{"compound": "rhombohedral BiSbSeTe2", "space_group": "No. 160", "method": "PBE+D3(BJ)", "G_Hill [GPa]": 25.14, "VRH Young's modulus [GPa]": 62.51, "C11 [GPa]": 82.15, "C12 [GPa]": 21.44, "C13 [GPa]": 28.25}
{"compound": "trigonal Zr6MnTe2", "space_group": "No. 157", "system": "neutral Mn-on-Zr antisite defect (MnZr) (13-fold site), pure-element reservoirs, 27-atom supercell", "method": "MACE-MPA-0 (machine-learned potential)", "energy of formation [eV]": 1.30}
{"compound": "low quartz (silicon dioxide)", "system": "(0001)-oriented surface, 9.1 Å thick film", "method": "r2SCAN", "ionisation energy [eV]": 8.70, "experimental value": "SiO2 (amorphous): ionisation energy 9.4 eV"}
{"compound": "tetragonal FeCoNi", "space_group": "No. 107", "method": "PET-OMat-S (machine-learned potential)", "lowest Γ-point phonon frequency excluding acoustic modes (imaginary reported as negative) [cm-1]": 146.5}